Calculated properties

Q: What does r²SCAN give for a Zn atom (bonded to 4 O; 2.50 Å from the defect) at an O vacancy holding two H (charge +2; as one H on metal and a hydroxyl; the missing O was bonded to 1 In and 3 Zn; nearest metals Zn at 1.9 Å, Zn at 2.2 Å, In at 2.3 Å, Zn at 2.8 Å and Zn at 3.1 Å) in amorphous In-Zn oxide (In:Zn = 1:5) (remark: not checked against measurements; a learned potential made the glass; without the cell's charged background, about 0.2 eV higher per unit of positive charge; with the core hole its sign may differ)?
A: The initial-state zinc 1s core-electron binding energy minus its mean value in the film without defects is 0.59 eV and the initial-state ΔBE(Zn 1s) vs. the same atom without the defect is 0.27 eV.